Calculated properties

Crystal; Case; Theory; Remark; In 1s binding energy shift in the initial-state approximation, relative to the In mean in the pristine film [eV]; In 1s binding energy shift in the initial-state approximation, relative to the same atom without the defect [eV]
InGaZnO4 in the amorphous phase; "In atom (bonded to 6 O; 3.66 Å from the defect) at an O vacancy holding one H (charge -1; as H on metal; the missing O was bonded to 1 In, 2 Ga and 1 Zn; nearest metals Ga at 1.8 Å, Ga at 2.1 Å, In at 2.3 Å, Zn at 2.4 Å and In at 3.7 Å)"; r2SCAN; "not checked against measurements; a learned potential made the glass; metals trap two of the electrons, and in HSE06 such forms are almost never as stable as charge +1; without the cell's charged background, about 0.2 eV higher per unit of positive charge; with the core hole its sign may differ"; -0.22; -0.11